rev-vdW-DF2 predicts that the band of the symmetric Si-Cl stretch of Cl bonded to Si (mixed with the skeletal bend at Si bonded to C, two Cl and O; one mode per cell) at the reacting site after the step O-H* + Si(nPr)Cl3 → O-Si(nPr)Cl2* + HCl on amorphous SiO₂ surface carrying 4.1 × 10¹⁴ OH/cm² (cell area 1.5 nm²) (remark: such values missed their lab check in r2SCAN+rVV10; one small patch, and a learned potential made the glass; the product may have lower forms; less sure, as it couples to atoms that were held) has a harmonic wavenumber of 485 cm-1.
RPBE at r2SCAN's lattice predicts that a substitutional aluminum atom adjacent to a substitutional boron atom (Al_Si–B_Si) in elemental silicon (charge -1, C3v symmetry, local vibrational mode: the only one, 2-fold degenerate) has a harmonic wavenumber (64-site cell, one k-point) of 640 cm-1.
PBEsol at r2SCAN's lattice gives C on Si's site next to a vacancy of N in β-Si3N4 in P63/m (charge +3, Cs symmetry, local vibrational mode: the 2nd highest of 2) a harmonic wavenumber of 1240 cm-1.
ωB97X-D3(BJ) predicts that gaseous YFCl2 (name: dichlorofluoroyttrium) has a harmonic wavenumber (mode 1 of 6 in ascending order) of 48 cm-1, a harmonic wavenumber (mode 2 of 6 in ascending order) of 79 cm-1, a harmonic wavenumber (mode 3 of 6 in ascending order) of 120 cm-1, a harmonic wavenumber (mode 4 of 6 in ascending order) of 350 cm-1, a harmonic wavenumber (mode 5 of 6 in ascending order) of 394 cm-1 and a harmonic wavenumber (mode 6 of 6 in ascending order) of 602 cm-1.
r2SCAN+rVV10 predicts that the band of the bend of OH bonded to two Hf (the higher in wavenumber of 2 such; one mode per cell) at the reacting site before the step O-H* + SiMe3Cl → O-SiMe3* + HCl on hydroxylated monoclinic HfO2(-111), with 2.3 terminal OH and 2.3 bridging OH per nm² (1.3 nm² cell) (remark: such values missed their lab check in r2SCAN+rVV10) has a harmonic wavenumber of 1088 cm-1 and a harmonic wavenumber with D in place of H of 789 cm-1.